First-principles data

## RuAl(110) surface carrying 16.0 adsorbed oxygen atoms per nm², with no adsorbates beforehand, A = 1.00 nm² per surface cell
r2SCAN+rVV10 results
remark: a rebuilt layer, which a real surface needn't reach; from a provisional projection; r2SCAN+rVV10's magnetism here may be an artefact
mean ICOHP per O–Al bond for added O coordinated to 3 Al and lying more than 0.6 Å below at least one of them: -5.45 eV
average ICOBI-derived bond order between added O and its bonded Al neighbors (3 in all, at least one more than 0.6 Å above it): 0.51